Calculated properties

According to PBEsol, tetragonal TaMo7 (No. 123) has a mean density of states in a window of roughly ±0.2 eV centred on EF of 0.531 states/eV per atom. At the OFR2 level, Fe6N (P-31m) shows a mean density of states in a window of roughly ±0.2 eV centred on EF of 0.853 states/eV per atom, a spin polarization ratio near the Fermi energy of -27.31 % and a maximum site-projected spin moment of 2.163 μB. At the TM level, monoclinic ZrTaSnS6 (No. 8) ((001) biaxial strain, ε = -0.5%) shows a mean density of states in a window of roughly ±0.2 eV centred on EF of 0.252 states/eV per atom. At the PBEsol level, trigonal Ga4NP2As (No. 156) (external pressure of 7.5 GPa) shows a mean density of states in a window of roughly ±0.2 eV centred on EF of 0.062 states/eV per atom.